{"formula": "Ni₂Al₃", "sg": "No. 164", "case": "vacancy-mediated Si diffusion, replacing nickel, with a nickel-site vacancy as its partner", "xc": "r2SCAN", "magnetic moment of Si (at the transition state) [μB]": 0, "relaxation volume (at the transition state) [Å³]": 6.6, "shortest Si-Al distance (at the transition state) [Å]": 2.50, "shortest Si-Ni distance (at the transition state) [Å]": 2.53}